Computed values

compound  system  method  remark  result
amorphous mixed oxide of indium, gallium and zinc in the atomic proportions 1:3:2  Zn atom (bonded to 4 O at 1.93 to 2.01 Å), quenched sample no. 5, free of defects  r²SCAN  such values missed their lab check; a learned potential made the glass  ⁶⁷Zn quadrupole coupling C_Q (eQV_zz/h) 12.1 MHz; electric field gradient asymmetry parameter 0.45
amorphous In-Zn oxide (In:Zn = 1:3)  Zn atom (bonded to 4 O at 1.93 to 2.12 Å), defect-free, quenched sample 2  HSE06 on r2SCAN geometries  such values missed their lab check; a learned potential made the glass  ⁶⁷Zn quadrupole coupling C_Q (eQV_zz/h) 25.7 MHz
amorphous mixed oxide of indium, gallium and zinc in the atomic proportions 5:1:3  Zn atom (bonded to 5 O; 3.83 Å from the defect) at an O vacancy holding one H (charge +1; as H on metal; the missing O was bonded to 3 In and 1 Ga; nearest metals Ga at 1.8 Å, In at 2.2 Å, In at 2.3 Å, In at 2.3 Å and In at 3.4 Å)  HSE06 on r2SCAN geometries  such values missed their lab check; a learned potential made the glass  ⁶⁷Zn quadrupole coupling C_Q (eQV_zz/h) -8.3 MHz
a-InGaZnO4 obtained at a quenching rate of 270 K ps⁻¹  Zn atom (bonded to 4 O; 2.93 Å from the defect) at interstitial H (charge -1; as H on metal; nearest metals Zn at 1.7 Å, In at 1.8 Å, Zn at 2.9 Å, Ga at 3.2 Å and In at 3.4 Å)  HSE06 on r2SCAN geometries  such values missed their lab check; a learned potential made the glass; usually not the lowest form at this charge; includes a lasting rearrangement of the glass  ⁶⁷Zn quadrupole coupling C_Q (eQV_zz/h) 13.6 MHz